Computed values

[r2SCAN meta-GGA] substitutional Au on the Ti site in amorphous TiB2, averaged over sites (remark: a learned potential made the glass): Bader charge on the Au atom = -0.53 e, QTAIM atomic volume of Au = 18.2 Å^3, magnetic moment on Au = 0 Bohr magnetons, dNN of Au = 2.22 angstrom